Calculated properties

divanadium trioxide (C2/c) by r2SCAN+U+rVV10 → density 4.93 g/cm³, energy above competing phases -42 meV/atom; vs measured: V2O3 (R-3c): density 4.87 g/cm³ (293 K)
I6Rb2Zr (P-3m1) by r2SCAN+rVV10 → density 4.53 g/cm³, cohesive energy 3.20 eV/atom
lithium metaphosphate (Aem2) by r²SCAN → density 2.40 g/cm³, energy above competing phases 18 meV/atom, cohesive energy 5.14 eV/atom; vs measured: LiPO3 (phase not stated): density 2.461 g/cm³
HfLi2N2 (R-3m) by r²SCAN → density 7.14 g/cm³, cohesive energy 4.81 eV/atom